First-principles data

With r²SCAN+rVV10, we obtain for Na2SnCl6 (R3) an electron density-of-states effective mass of 1.06 m_0, an electron effective mass in the lightest direction of 0.87 m_0, an effective electron mass mn* in the direction of largest mass of 1.38 m_0, an energy of the next band above the CBM at the same k-point, relative to the CBM of 3.39 eV, a DOS effective mass md* for holes of 22.60 m_0 and a mh* along the lightest direction of 13.61 m_0.

Calculations on ThW2O8 (I-4) with r2SCAN yield an electron density-of-states effective mass of 2.04 m_0, an electron effective mass in the lightest direction of 2.30 m_0, an effective electron mass mn* in the direction of largest mass of 2.31 m_0, an energy of the next band above the CBM at the same k-point, relative to the CBM of 0.41 eV, a DOS effective mass md* for holes of 9.72 m_0 and a mh* along the lightest direction of 4.48 m_0.

With r2SCAN, we obtain for Sr2HgBr6 (R-3) an electron density-of-states effective mass of 0.88 m_0, an electron effective mass in the lightest direction of 0.91 m_0, an effective electron mass mn* in the direction of largest mass of 1.08 m_0, an energy of the next band above the CBM at the same k-point, relative to the CBM of 3.23 eV, a DOS effective mass md* for holes of 11.26 m_0 and a mh* along the lightest direction of 2.14 m_0.

Calculations on AsClF4 (Imm2) with r²SCAN+rVV10 yield an electron density-of-states effective mass of 1.07 m_0, an electron effective mass in the lightest direction of 0.79 m_0, an effective electron mass mn* in the direction of largest mass of 1.46 m_0, an energy of the next band above the CBM at the same k-point, relative to the CBM of 4.17 eV, a DOS effective mass md* for holes of 27.36 m_0 and a mh* along the lightest direction of 17.61 m_0.

With r²SCAN+rVV10, we obtain for CaMgSn2O6 (R3) an electron density-of-states effective mass of 0.34 m_0, an electron effective mass in the lightest direction of 0.32 m_0, an effective electron mass mn* in the direction of largest mass of 0.37 m_0, an energy of the next band above the CBM at the same k-point, relative to the CBM of 4.02 eV, a DOS effective mass md* for holes of 17.73 m_0 and a mh* along the lightest direction of 5.25 m_0.

With r²SCAN+rVV10, we obtain for Pb3Cu2Si2S8 (C2) an electron density-of-states effective mass of 2.36 m_0, an electron effective mass in the lightest direction of 0.24 m_0, an effective electron mass mn* in the direction of largest mass of 7.53 m_0, an energy of the next band above the CBM at the same k-point, relative to the CBM of 0.53 eV, a DOS effective mass md* for holes of 2.99 m_0 and a mh* along the lightest direction of 0.94 m_0.

With r²SCAN+rVV10, we obtain for RbInCl2F2 (P4/mmm) an electron density-of-states effective mass of 0.43 m_0, an electron effective mass in the lightest direction of 0.29 m_0, an effective electron mass mn* in the direction of largest mass of 0.53 m_0, an energy of the next band above the CBM at the same k-point, relative to the CBM of 3.03 eV, a DOS effective mass md* for holes of 1.79 m_0 and a mh* along the lightest direction of 0.71 m_0.

Calculations on tetrarooseveltite (BiAsO4) with r²SCAN+D4 yield an electron density-of-states effective mass of 1.60 m_0, a minimum energy separation to the next conduction band for states near the CBM of 1.00 eV, an electron effective mass in the lightest direction of 0.56 m_0, an effective electron mass mn* in the direction of largest mass of 0.70 m_0, an energy of the next band above the CBM at the same k-point, relative to the CBM of 1.48 eV and a DOS effective mass md* for holes of 3.00 m_0.